1. hydroxylated m-ZrO2(001) (7.5 bridging OH nm⁻²) after exchange of 1.9 OH nm⁻² for Br, 1.07 nm² cell: r²SCAN+rVV10 (remark: from a provisional projection) mean Br-Zr ICOHP (added Br bonded to 2 Zr) -2.30 eV, mean Br-Zr bond order ICOBI (added Br bonded to 2 Zr) 0.43